DFT results

## YRu2RhB (P4/mmm)
r2SCAN meta-GGA results
V/N: 15 Å3/atom

## V₂NiPt₈ intermetallic (Immm)
r2SCAN meta-GGA results
D(EF) with spin-orbit interaction: 0.51 per eV per atom
E_coh with spin-orbit coupling: 5.32 eV per atom